| formula | symmetry | system | theory | remark | result |
|---|---|---|---|---|---|
| zincblende zinc sulfide | - | defect pair of a silver dopant on a zinc site and a hydrogen interstitial, trigonal C_3v center, charge q = 0 | r2SCAN meta-GGA | - | H–S bond length at the defect (64-site supercell, single k-point) 1.369 Å; net spin magnetic moment 0 μB |
| molybdenite (molybdenum disulfide) | P6_3/mmc | defect pair of a titanium dopant on a molybdenum site and a hydrogen interstitial, 2H phase, experimental lattice parameters, -1 charge state, Cs symmetry | DFT (PBEsol) | the structure may be metastable in r2SCAN | length of the defect's H-S bond 1.378 Å |